DFT results

- 2H-CSi, +1.5% biaxial strain parallel to (0001), zero out-of-plane strain: HSE06@PBE computed VBM–CBM gap 3.34 eV; vs lab value: unstrained CSi (2H, P63mc): band gap 3.3 eV
- Cr2FeCoO6 in R3, +1% biaxial strain in the (11-20) plane: r2SCAN computed VBM–CBM gap 0.60 eV
- AlCl12K4Ta in R-3m, biaxially strained by +0.8% in the (10-10) plane: HSE06@PBE computed VBM–CBM gap 2.87 eV
- LaH3O3 in P63: PBE (remark: doubtful) computed VBM–CBM gap 3.64 eV
- TiGeO4 in Cmmm, on the lattice of SnGeO4: PBEsol computed VBM–CBM gap 0.88 eV
- ordered Ga0.5Al0.5As in P3m1: HSE06@PBE computed VBM–CBM gap 1.46 eV
- Ga3ScO6 in R3: GW (G0W0 from PBE) computed VBM–CBM gap 4.63 eV
- MoVS4 in P-6m2: optB88-vdW computed VBM–CBM gap 0.00 eV
- hexagonal Li3P in P63/mmc, +0.5% biaxial strain in the (11-20) plane: HSE06 computed VBM–CBM gap 1.37 eV
- ordered GeS0.25Se0.5Te0.25 in Pm, -3% strain along the [010] axis, no transverse cell relaxation: PBE0@PBE computed VBM–CBM gap 1.31 eV
- Heusler Ag2InLi, -1% [111] uniaxial strain: LDA computed VBM–CBM gap 0.00 eV
- MgZn3Se4 in Pm: PBE0@PBE computed VBM–CBM gap 3.30 eV